We ran SevenNet-0 (machine-learned potential) on a neutral Ga vacancy in InGaO3 (R3c) (40-atom cell, from the pure elements) and found that its defect formation enthalpy ΔHf is 8.2 eV.

When the neutral V_Fe defect in FePdSi₄ (R3̄m) (24-atom cell, from the pure elements) is calculated with DFT-PBEsol, the defect formation enthalpy ΔHf is 2.0 eV.

We ran DFT-PBEsol on the neutral V_C defect in Mg₃CTe (Pm3̄m) (35-atom cell, from the pure elements) and found that its defect formation enthalpy ΔHf is 1.4 eV.

When the neutral V_Ge defect (site 1 of 3) in Ge₃Si₅ (Cm) (32-atom cell, Ge-rich) is calculated with DFT-PBEsol, the defect formation enthalpy ΔHf is 3.0 eV.

When the neutral V_Ta defect (site 1 of 3) in HfTa₂C₃ (P3̄m1) (48-atom cell, from the pure elements) is calculated with DFT-PBEsol, the defect formation enthalpy ΔHf is 5.9 eV.

We ran DFT-PBE on the neutral Si_Nb defect in Be₂YNbSi₂ (P3̄m1) (under +2% of biaxial strain in the (0001) plane (on the ordered crystal's own axes), 24-atom cell, from the pure elements) (remark: doubtful: it includes the strain energy of another functional's geometry) and found that its defect formation enthalpy ΔHf is 3.3 eV.

We ran DFT (LDA) on the neutral Cdᵢ defect in Rb₂CdCl₄ (I4/mmm) (35-atom cell, from the pure elements) (remark: doubtful: it includes the strain energy of another functional's geometry) and found that its defect formation enthalpy ΔHf is 1.0 eV.

We ran DFT-PBEsol on the neutral Liᵢ defect in YAl₂N₃ (Cmc2₁) (36-atom cell, from the pure elements) and found that its defect formation enthalpy ΔHf is 1.9 eV.

We ran DFT-PBEsol on the neutral V_Si defect (site 3 of 5) in SiGe (Imm2) (30-atom cell, Si-rich) and found that its defect formation enthalpy ΔHf is 2.7 eV.

We ran PBEsol+D3 on the neutral V_Si defect in low quartz (SiO₂) (27-atom cell, Si-rich) (remark: doubtful: it includes the strain energy of another functional's geometry) and found that its defect formation enthalpy ΔHf is 16.1 eV.

When the neutral Ga_N defect (site 3 of 4) in Ga₃N₂P (P3m1) (36-atom cell, from the pure elements) is calculated with DFT-r2SCAN (remark: doubtful: it includes the strain energy of another functional's geometry), the defect formation enthalpy ΔHf is 4.4 eV.

We ran DFT-PBEsol on a neutral S vacancy in Zn2SSe (R3m) (28-atom cell, from the pure elements) and found that its defect formation enthalpy ΔHf is 3.7 eV.